First-principles data

rev-vdW-DF2 gives SrMoCl4 in P4/mmm a density of 3.31 g/cm³. r²SCAN+U predicts that FeSiF6 in P-1 has a volume of 11 Å³ per atom.